Computed values

formula & space group & system & method & result \\
\hline
rhombohedral CIN & R3m & at 1 GPa & r2SCAN+D3(BJ) & average electron effective mass 0.86 m_e \\
MoSi2-type Ti$_{2}$Pd & I4/mmm & +2.25% shear strain between [100] and [001] & LAK & D(E) averaged from about 0.2 eV below to about 0.2 eV above E$_{F}$ 0.583 states/eV per atom; avg. Fermi velocity v$_{F}$ 4.559 10⁵ m/s \\